First-principles data

| Compound | Space group | Case | Functional | Remark | Result | measured |
|---|---|---|---|---|---|---|
| Sn3P4 (tin phosphide) | #215 | -0.8% isotropic strain within the (111) plane | DD-RSH-CAM | - | threshold energy for strong absorption (10 per micrometer) 2.035 eV; 589 nm reflectivity 39.28 %; index of refraction at 589 nm 4.281; absorption index k at 589 nm 0.558; index of refraction at 193 nm 1.334; absorption index k at 193 nm 2.562 | - |
| NaCaSb (sodium calcium antimonide) | #216 | - | HSE | - | threshold energy for strong absorption (10 per micrometer) 2.652 eV; 589 nm reflectivity 23.49 %; index of refraction at 589 nm 2.881; absorption index k at 589 nm 0.000; index of refraction at 193 nm 0.628; absorption index k at 193 nm 1.968 | - |
| bismuth oxyfluoride | #156 | - | r2SCANh | - | threshold energy for strong absorption (10 per micrometer) 3.541 eV; 589 nm reflectivity 14.70 %; index of refraction at 589 nm 2.243; absorption index k at 589 nm 0.000; index of refraction at 193 nm 2.853; absorption index k at 193 nm 1.575 | BiOF (zavaritskite, P4/nmm): refractive index = 2.213 (at 589 nm) |
| lithium metaarsenite | #129 | - | MGGAC | - | threshold energy for strong absorption (10 per micrometer) 1.717 eV; 589 nm reflectivity 22.21 %; index of refraction at 589 nm 2.708; absorption index k at 589 nm 0.419; index of refraction at 193 nm 1.403; absorption index k at 193 nm 1.133 | - |
| La2PbI2 (lanthanum lead iodide) | #166 | - | r2SCAN+D3(BJ) | - | threshold energy for strong absorption (10 per micrometer) 0.767 eV; 589 nm reflectivity 24.61 %; index of refraction at 589 nm 2.597; absorption index k at 589 nm 0.917; index of refraction at 193 nm 1.565; absorption index k at 193 nm 1.772 | - |
| Ge3SeTe2 | #139 | - | r²SCAN | - | threshold energy for strong absorption (10 per micrometer) 0.598 eV; 589 nm reflectivity 74.86 %; index of refraction at 589 nm 3.496; absorption index k at 589 nm 5.950; index of refraction at 193 nm 1.347 | - |
| Pb6S2SeTe3 | C2/m | +1.5% biaxial strain in the (001) plane | rMGGAC | - | threshold energy for strong absorption (10 per micrometer) 1.862 eV; 589 nm reflectivity 47.46 %; absorption index k at 589 nm 0.936; index of refraction at 193 nm 0.979; absorption index k at 193 nm 1.559 | - |
| cadmium metastannate | #167 | biaxially strained by +2% in the (0001) plane, cell otherwise fixed | DD-r2SCANH | - | threshold energy for strong absorption (10 per micrometer) 3.812 eV; 589 nm reflectivity 11.92 %; index of refraction at 589 nm 2.054; absorption index k at 589 nm 0.000; index of refraction at 193 nm 2.179; absorption index k at 193 nm 0.460 | - |
| Pb2AlTaO6 (lead aluminum tantalum oxide) | #123 | - | HSE | - | threshold energy for strong absorption (10 per micrometer) 4.400 eV; 589 nm reflectivity 17.63 %; index of refraction at 589 nm 2.448; absorption index k at 589 nm 0.000; index of refraction at 193 nm 2.463; absorption index k at 193 nm 2.029 | - |
| LaSiO | #166 | - | evGW0@PBEsol | - | threshold energy for strong absorption (10 per micrometer) 1.936 eV; 589 nm reflectivity 31.87 %; index of refraction at 589 nm 3.503; absorption index k at 589 nm 0.538; index of refraction at 193 nm 1.870; absorption index k at 193 nm 1.579 | - |
| Mg2MoO5 (magnesium molybdenum oxide) | #63 | 15 GPa | HSE | - | threshold energy for strong absorption (10 per micrometer) 4.248 eV; 589 nm reflectivity 15.28 %; index of refraction at 589 nm 2.284; absorption index k at 589 nm 0.000; index of refraction at 193 nm 1.321; absorption index k at 193 nm 1.253 | - |
| K2CaPbBr6 (potassium calcium lead bromide) | #225 | - | HSE | - | threshold energy for strong absorption (10 per micrometer) 4.877 eV; 589 nm reflectivity 8.061 %; index of refraction at 589 nm 1.793; absorption index k at 589 nm 0.000; index of refraction at 193 nm 1.980; absorption index k at 193 nm 0.562 | - |
| PbMg2Cl6 | P-31m | +1.12% shear strain between [1-100] and [11-20] | HSE12s | - | threshold energy for strong absorption (10 per micrometer) 5.331 eV; 589 nm reflectivity 9.282 %; index of refraction at 589 nm 1.876; absorption index k at 589 nm 0.000; index of refraction at 193 nm 2.504; absorption index k at 193 nm 0.858 | - |
| Pb5Zn3Se4Te4 | #8 | - | HSE12 | - | threshold energy for strong absorption (10 per micrometer) 2.365 eV; 589 nm reflectivity 31.56 %; index of refraction at 589 nm 3.559; absorption index k at 589 nm 0.117; index of refraction at 193 nm 1.391; absorption index k at 193 nm 1.917 | - |
| zinc antimonate | #5 | at the lattice parameters of ZnV2O6 | GGA-PBEsol | doubtful: the cells may differ in a second way, such as a distortion that only some of them made, so their differences needn't come from the stated change | threshold energy for strong absorption (10 per micrometer) 1.975 eV; 589 nm reflectivity 19.67 %; index of refraction at 589 nm 2.453; absorption index k at 589 nm 0.539; index of refraction at 193 nm 2.007; absorption index k at 193 nm 0.654 | - |
| RaPtCl6 | R-3m | +0.75% biaxial strain in the (0001) plane | SG4 | - | threshold energy for strong absorption (10 per micrometer) 2.405 eV; 589 nm reflectivity 21.41 %; index of refraction at 589 nm 2.714; absorption index k at 589 nm 0.137; index of refraction at 193 nm 1.787; absorption index k at 193 nm 0.325 | - |
| ZnCdVN3 | Cm | on the lattice of ZnCdTaN3 | HSE | - | threshold energy for strong absorption (10 per micrometer) 2.888 eV; 589 nm reflectivity 24.94 %; index of refraction at 589 nm 2.995; absorption index k at 589 nm 0.000; index of refraction at 193 nm 2.019; absorption index k at 193 nm 1.779 | - |
| MgP4O8 | #2 | - | HSE | - | threshold energy for strong absorption (10 per micrometer) 3.980 eV; 589 nm reflectivity 10.39 %; index of refraction at 589 nm 1.944; absorption index k at 589 nm 0.103; index of refraction at 193 nm 2.121; absorption index k at 193 nm 0.677 | - |
| AuCs5O2Te | #123 | uniaxially strained by -0.75% along [001] | ωB97X | - | threshold energy for strong absorption (10 per micrometer) 7.385 eV; 589 nm reflectivity 5.913 %; index of refraction at 589 nm 1.643; absorption index k at 589 nm 0.000; index of refraction at 193 nm 1.897; absorption index k at 193 nm 0.001 | - |
| Ti4Co3IrP4 (titanium cobalt iridium phosphide) | #215 | at the lattice parameters of Ti4Co3IrAs4 | evGW0@r2SCAN | - | threshold energy for strong absorption (10 per micrometer) 2.675 eV; 589 nm reflectivity 41.68 %; index of refraction at 589 nm 4.643; absorption index k at 589 nm 0.002; index of refraction at 193 nm 2.063; absorption index k at 193 nm 2.178 | - |
| ScKC2O6 | #148 | - | MN15 | - | threshold energy for strong absorption (10 per micrometer) 8.861 eV; 589 nm reflectivity 4.744 %; index of refraction at 589 nm 1.557; absorption index k at 589 nm 0.000; index of refraction at 193 nm 1.680; absorption index k at 193 nm 0.000 | - |
| ordered Cd0.75Hg0.25S | #160 | - | r²SCAN | - | threshold energy for strong absorption (10 per micrometer) 2.622 eV; 589 nm reflectivity 19.68 %; index of refraction at 589 nm 2.560; index of refraction at 193 nm 2.291; absorption index k at 193 nm 1.744 | - |
| HfOI2 | #160 | - | r2SCAN+D3(BJ) | - | threshold energy for strong absorption (10 per micrometer) 2.976 eV; 589 nm reflectivity 23.66 %; index of refraction at 589 nm 2.889; absorption index k at 589 nm 0.120; index of refraction at 193 nm 2.126; absorption index k at 193 nm 1.352 | - |
| ordered LuTa0.5Nb0.5O4 | #3 | - | GGA-PBEsol | - | threshold energy for strong absorption (10 per micrometer) 4.165 eV; 589 nm reflectivity 17.19 %; index of refraction at 589 nm 2.417; absorption index k at 589 nm 0.000; index of refraction at 193 nm 2.479; absorption index k at 193 nm 0.931 | - |
| NiN4H6O4 | #12 | 4 GPa | r²SCAN | - | threshold energy for strong absorption (10 per micrometer) 2.646 eV; 589 nm reflectivity 15.50 %; index of refraction at 589 nm 2.291; absorption index k at 589 nm 0.118; index of refraction at 193 nm 0.789; absorption index k at 193 nm 1.236 | - |
| AgHg2InS4 (silver mercury indium sulfide) | #8 | - | r2SCAN+D4 | - | threshold energy for strong absorption (10 per micrometer) 2.264 eV; 589 nm reflectivity 23.12 %; index of refraction at 589 nm 2.786; absorption index k at 589 nm 0.401; index of refraction at 193 nm 2.190; absorption index k at 193 nm 1.419 | - |
| ordered Zn0.5Cd0.5S0.75Se0.25 | #25 | - | CAM-B3LYP | - | threshold energy for strong absorption (10 per micrometer) 5.230 eV; 589 nm reflectivity 12.29 %; index of refraction at 589 nm 2.080; absorption index k at 589 nm 0.000; index of refraction at 193 nm 2.641; absorption index k at 193 nm 0.283 | - |
| BiInS3 | Cmc21 | - | r2SCAN+D3(BJ) | - | threshold energy for strong absorption (10 per micrometer) 2.676 eV; 589 nm reflectivity 29.47 %; index of refraction at 589 nm 3.374; absorption index k at 589 nm 0.057; index of refraction at 193 nm 1.416; absorption index k at 193 nm 1.757 | - |
| tin disulfide | #194 | - | r2SCAN+D3(BJ) | - | threshold energy for strong absorption (10 per micrometer) 1.985 eV; 589 nm reflectivity 32.19 %; index of refraction at 589 nm 3.479; absorption index k at 589 nm 0.678; index of refraction at 193 nm 2.670; absorption index k at 193 nm 2.547 | SnS2 (P-3m1): refractive index = 2.16 (along c) |
| AgNaIn2Te4 (silver sodium indium telluride) | #121 | at the lattice parameters of AgCuIn2Te4 | M06-HF | - | threshold energy for strong absorption (10 per micrometer) 6.185 eV; 589 nm reflectivity 12.31 %; index of refraction at 589 nm 2.081; absorption index k at 589 nm 0.000; index of refraction at 193 nm 2.734; absorption index k at 193 nm 0.236 | - |
| Rb2AgBiF6 (rubidium silver bismuth fluoride) | #225 | - | GGA-PBEsol | - | threshold energy for strong absorption (10 per micrometer) 3.065 eV; 589 nm reflectivity 8.943 %; index of refraction at 589 nm 1.853; absorption index k at 589 nm 0.000; index of refraction at 193 nm 1.653; absorption index k at 193 nm 0.606 | - |
| BaBF5 | #31 | - | MGGAC | - | threshold energy for strong absorption (10 per micrometer) 9.777 eV; 589 nm reflectivity 3.300 %; index of refraction at 589 nm 1.444; absorption index k at 589 nm 0.000; index of refraction at 193 nm 1.518; absorption index k at 193 nm 0.000 | - |